{"formula": "CsKC2N10O4", "sg": "P1", "xc": "DFT-HSE06", "mean Cs–neighbor distance (8 nearest neighbors) [angstrom]": 3.276}